DFT results

An O atom (bonded to 1 In, 1 Ga and 1 Zn; 3.22 Å from the defect) at interstitial H (charge -1; as H on metal; nearest metals In at 1.8 Å, In at 2.8 Å, Ga at 3.0 Å, Zn at 3.2 Å and In at 3.3 Å) in InGaZnO4 (amorphous, low density, 5.24 g/cm³) was studied in LAK on r2SCAN geometries (remark: such values missed their lab check; a learned potential made the glass; usually not the lowest form at this charge; includes a lasting rearrangement of the glass), where its quadrupole coupling C_Q of ¹⁷O equals 5.13 MHz.